We ran BLYP on Zr2SrBa3S4Te4 (Amm2, no. 38) (remark: doubtful: it includes the strain energy of another functional's geometry) and found that its energy of mixing ΔE_mix (reference states: Ba2ZrS2Te2 and Sr2ZrS2Te2, both in space group I4/mmm) is 3.345 meV atom⁻¹.